First-principles data

Q: What does DFT-r2SCAN give for Mg2Co3CrS8 in R-3m, no. 166?
A: The largest on-site spin moment (sphere-integrated) is 2.69 μB.

Q: What does DFT-HSE06 give for Sr(ClO3)2 in Fdd2, no. 43?
A: The calculated Eg is 7.10 eV.

Q: What does r2SCAN+rVV10 give for C10H7Br2NO2 in P-1, no. 2?
A: The elastic shear modulus is 5.9 GPa, the Young modulus is 15.4 GPa, the Poisson's ratio is 0.30, the D_calc is 2.19 g/cm3, the bulk modulus B is 11.8 GPa and the elastic anisotropy (universal index) is 5.8.

Q: What does r2SCAN+rVV10 give for AgGaCl4 in I-4, no. 82?
A: The K/μ is 4.46, the vl is 2.28 km/s, the transverse elastic wave velocity vt is 0.95 km/s, the average sound velocity is 1.07 km/s, the Debye characteristic temperature is 107 K and the amorphous limit of the lattice thermal conductivity is 0.26 W/(m K).

Q: What does DFT-r2SCAN give for Y2Zn6Sn3 in P-62m, no. 189?
A: The average Bader volume per Y atom is 17.8 Å³, the average Bader volume per Zn atom is 17.1 Å³ and the average Bader volume per Sn atom is 28.9 Å³.

Q: What does r2SCAN with spin–orbit coupling give for ordered AlSb0.5As0.5 in P-4m2, no. 115?
A: The VB split-off energy is 0.51 eV, the spin splitting of the valence band is 0.00 meV and the SOC-induced conduction-band spin splitting is 0.00 meV.

Task: estimate the r2SCAN+U result for Pb2ZnCoO6 in R3.
Answer: maximum ρλ over the transport axes 748 ×10⁻¹⁶ Ω m²

Q: What does DFT-r2SCAN give for CaNiIr2Al4 in R-3m, no. 166?
A: The ratio of absorption cross-section to particle volume for a small sphere suspended in water at wavelengths of 400 to 700 nm is 24 μm²/μm³ and the ratio of absorption cross-section to particle volume for a small sphere suspended in water at wavelengths of 700 to 1350 nm is 5.3 μm²/μm³.